Simulation summary

1. Li2Zn3P2H2 in #19: r²SCAN mass density 3.58 g cm⁻³, formation energy with respect to competing phases 39 meV atom⁻¹, energy of cohesion 2.51 eV atom⁻¹
2. intermetallic In2Al in #127: r²SCAN mass density 6.03 g cm⁻³, energy of cohesion 2.71 eV atom⁻¹, density of states at the Fermi energy 0.38 per eV per atom
3. zinc aluminum tin oxide (ZnAl2SnO5) in #147: r2SCAN+rVV10 mass density 5.08 g cm⁻³, formation energy with respect to competing phases 100 meV atom⁻¹, energy of cohesion 5.51 eV atom⁻¹
4. TbInSiO5 in C2/c: r2SCAN+rVV10 mass density 6.21 g cm⁻³, formation energy with respect to competing phases 13 meV atom⁻¹
5. GaHfSbO6 in P321: r2SCAN+rVV10 mass density 7.69 g cm⁻³, formation energy with respect to competing phases 29 meV atom⁻¹, energy of cohesion 5.80 eV atom⁻¹
6. ruthenium tantalum oxide (RuTaO5) in #2: r2SCAN+rVV10 mass density 7.59 g cm⁻³, formation energy with respect to competing phases 58 meV atom⁻¹, energy of cohesion 6.23 eV atom⁻¹
7. LaCCl in C2/m: r2SCAN+rVV10 mass density 4.47 g cm⁻³, formation energy with respect to competing phases 33 meV atom⁻¹, energy of cohesion 5.96 eV atom⁻¹, density of states at the Fermi energy 0.35 per eV per atom
8. La2PdSiO6 in Pnma: r²SCAN mass density 5.88 g cm⁻³, formation energy with respect to competing phases 150 meV atom⁻¹, energy of cohesion 6.22 eV atom⁻¹
9. intermetallic Hf2W3Tc2Zn in #123: r²SCAN mass density 14.75 g cm⁻³, formation energy with respect to competing phases 74 meV atom⁻¹, energy of cohesion 6.54 eV atom⁻¹, density of states at the Fermi energy 0.30 per eV per atom
10. NbV4Ga3 in Cmmm: r²SCAN mass density 7.22 g cm⁻³, energy of cohesion 4.42 eV atom⁻¹, density of states at the Fermi energy 0.615 per eV per atom
11. intermetallic HfNbNi2 in #160: r²SCAN mass density 11.03 g cm⁻³, formation energy with respect to competing phases 71 meV atom⁻¹, energy of cohesion 5.83 eV atom⁻¹, density of states at the Fermi energy 0.83 per eV per atom
12. TbH3 in Pmmn: r²SCAN mass density 7.53 g cm⁻³, formation energy with respect to competing phases 53 meV atom⁻¹ [lab value: TbH3 (hexagonal, P-3c1): density 6.81 g/cm³]
13. SrZn2AsP in #10: r²SCAN mass density 5.03 g cm⁻³, formation energy with respect to competing phases 4 meV atom⁻¹, energy of cohesion 3.02 eV atom⁻¹
14. Mg3Cd2O5 in P2/m: r²SCAN mass density 5.65 g cm⁻³, formation energy with respect to competing phases 81 meV atom⁻¹, energy of cohesion 4.35 eV atom⁻¹, density of states at the Fermi energy 0.01 per eV per atom
15. barium samarium magnesium nitride (Ba2SmMgN3) in #8: r²SCAN mass density 5.49 g cm⁻³
16. barium molybdenum oxide (Ba3Mo2O9) in #167: r2SCAN+rVV10 mass density 6.14 g cm⁻³, formation energy with respect to competing phases -5 meV atom⁻¹, energy of cohesion 6.02 eV atom⁻¹